Task: estimate the r²SCAN+D3(BJ) result for a neutral Bi-on-Ag antisite in AgBiSBr2 (Cmcm) (30-atom cell).
Answer: average displacement of first-nearest-neighbor atoms away from the defect site 0.189 angstrom and max. displacement of host atoms 0.197 angstrom

Q: What does v2-sregTM give for Hg substituting for In in InGaAlN3 (Cc) (1 in 6)?
A: The net magnetic moment of the simulation cell (spin only) is 0.999 μ_B and the max. atomic spin moment m$_s$ is 0.367 μ_B.

Task: estimate the r²SCAN result for a C dopant on a N site (C$_{\mathrm{N}}$) (site 5 of 7) in Hf$_4$Ti$_3$N$_7$ (R3m) (x_C = 14.3%).
Answer: electronic density of states near the Fermi level (within about 0.4 eV) 0.323 states/eV per atom

Task: estimate the HSE06 result for the (110) surface plane of ScNi$_5$Al$_4$ (P4/mmm) (film thickness 6.1 Å) (remark: doubtful: it includes the strain energy of another functional's geometry).
Answer: surface energy per unit area 1.59 J/m²

Task: estimate the HISS result for a Ni dopant on a Pt site (Ni$_{\mathrm{Pt}}$) (next to 2 Cu and 10 Pt) in Pt$_8$Cu (I4/mmm) (x_Ni = 12.5%) (remark: doubtful).
Answer: net magnetic moment of the simulation cell (spin only) 2.556 μ_B

Task: estimate the r²SCAN result for the (0001) surface of TaAlSi (P3212) (13.5 Å film).
Answer: electronic density of states near the Fermi level (within about 0.2 eV) 0.464 states/eV per atom

Task: estimate the r²SCAN result for neutral Ag on the Rh site (Ag$_{\mathrm{Rh}}$) in YRhAuAg (Pmmm) (cell size N$_{atoms}$ = 32).
Answer: electronic density of states near the Fermi level (within about 0.4 eV) 0.397 states/eV per atom

Q: What does HISS give for the (110) surface plane of ordered NaCl$_{0.8}$Br$_{0.2}$ (C2/m) (film thickness 11.4 Å)?
A: The ionisation energy is 7.80 eV.

Task: estimate the LDA result for ZrCd (P4/nmm).
Answer: electronic density of states near the Fermi level (within about 0.4 eV) 0.734 states/eV per atom

Task: estimate the r²SCAN result for Ta$_2$VFe$_3$ (R$\bar{3}$m) (remark: doubtful).
Answer: electronic density of states near the Fermi level (within about 0.4 eV) 0.813 states/eV per atom, spin polarization ratio near the Fermi energy 16.42 % and max. atomic spin moment m$_s$ 2.311 μ_B

Task: estimate the r²SCAN result for the (100) surface of Pb2SeTe (Pmmn) (8.8 Å film).
Answer: ionisation energy 4.77 eV

Task: estimate the HSE06 result for the (010) surface plane of ScNb$_2$B$_4$ (Immm) (film thickness 6.7 Å).
Answer: E$_{vac}$ − E$_F$ 4.28 eV

Task: estimate the r²SCAN+SOC result for the (100) surface plane of ZrTiN (Pmmn) (film thickness 9.5 Å).
Answer: calculated energy gap 0.00 eV

Task: estimate the r²SCAN+rVV10 result for a neutral Fe-on-Sn antisite in Sc3FeGa3Sn2 (P-62m) (27-atom cell).
Answer: electronic density of states near the Fermi level (within about 0.4 eV) 0.499 states/eV per atom, spin polarization ratio near the Fermi energy -31.10 %, net magnetic moment of the simulation cell (spin only) 4.892 μ_B and max. atomic spin moment m$_s$ 2.300 μ_B

Q: What does PBEsol+D3 give for a neutral vacancy on the Ba sublattice (V$_{\mathrm{Ba}}$) (10-fold site) in Ba$_3$InS$_4$Cl (I4/mcm) (cell size N$_{atoms}$ = 36) (remark: doubtful: the moment doesn't fit the electron count, so bands are partly filled on this k-mesh)?
A: The calculated widest DOS gap near the Fermi level E$_F$ is 2.789 eV and the calculated E$_{gap}$ (HOMO-LUMO) is 0.000 eV.

Q: What does LDA give for the (100) surface plane of MgGaNO (Pca2$_1$) (film thickness 5.6 Å)?
A: The conduction band minimum below the vacuum level is 3.65 eV.